Calculated properties

Crystal & Space group & Case & Method & Remark & Magnetic moment [μB per atom] \\
\hline
vanadium diselenide & R3m & at 1 GPa & r²SCAN & - & 0.33 \\
In2Ga2TiN5 & R3m & on the lattice of In2Ga2AlN5 & r²SCAN & - & 0.08 \\
ZrV2S3Se3 & P3m1 & - & r2SCAN+D3(BJ) & - & 0.24 \\
Mg3Mn3Se4Te2 & P3m1 & - & mTASK & not the ground state & 1.25 \\